First-principles data

Within DD-r²SCANH, cubic HfAg3NaS4 in P-43m, No. 215 is found to have a calculated bandgap energy of 2.99 eV. Within HSE06 hybrid DFT, tetragonal InNiMg5 in P4/mmm, No. 123 (+1.5% biaxial strain parallel to (001), zero out-of-plane strain) is found to have a calculated bandgap energy of 0.00 eV. monoclinic Hg4CdZn2STe6 in Cm, No. 8 was studied in HSE06 hybrid DFT, where its calculated bandgap energy equals 0.62 eV. C8H12S4 in P-1 (at 1.5 GPa) was studied in DFT-LDA, where its calculated bandgap energy equals 1.30 eV.